First-principles data

Zr5Te6 (P-3m1), Te 3d core level, reference: NiTe2, in space group 164 by r2SCAN => BE relative to E_F 572.98 eV, core-level shift (CLS) 0.36 eV, initial-state shift -0.23 eV, final-state relaxation component of ΔBE 0.59 eV
TaW14Mo (Cmmm), Mo 3d core level, reference: molybdenum, in space group 229 by r2SCAN => BE relative to E_F 227.88 eV, core-level shift (CLS) -0.02 eV, initial-state shift -0.06 eV, final-state relaxation component of ΔBE 0.05 eV
Ni7Si (Fm-3m, No. 225), Si 2p level, reference: silicon, in space group 227 by r2SCAN => BE relative to E_F 99.61 eV, core-level shift (CLS) 0.82 eV, initial-state shift 0.99 eV, final-state relaxation component of ΔBE -0.17 eV
Y2Mo3Ge4 (Pnma, No. 62), Mo 3d level, reference: molybdenum, in space group 229 by r2SCAN => BE relative to E_F 227.58 eV, core-level shift (CLS) -0.32 eV, initial-state shift -0.06 eV, final-state relaxation component of ΔBE -0.25 eV